Computed values

reaction Co(acac)3* → Co(CH3C(O)CHC(CH2)O)(acac)2* + H* on Co/Si-terminated CoSi(100) precovered with 10.2 H per nm², 1.56 nm² cell, acac: acetylacetonate; harmonic transition-state theory on RPBE//rev-vdW-DF2 (remark: may be too fast, as any rise to the separated fragments isn't counted); log10(reaction probability per collision from the gas) at 300 °C, site blocking by the layer ignored: -42.0
gaseous HfCpMe2, name: (cyclopentadienyl)dimethylhafnium; G0W0@ωB97X-D3(BJ)//ωB97X-D3(BJ) (remark: not checked against measurements); binding energy of occupied level 7, counted from the highest, with levels of like energy grouped: 13.4 eV; binding energy of occupied level 8, counted from the highest, with levels of like energy grouped: 13.7 eV; binding energy of occupied level 9, counted from the highest, with levels of like energy grouped: 14.0 eV; binding energy of occupied level 10, counted from the highest, with levels of like energy grouped: 17.8 eV; binding energy of occupied level 11, counted from the highest, with levels of like energy grouped: 18.2 eV; binding energy of occupied level 12, counted from the highest, with levels of like energy grouped: 21.0 eV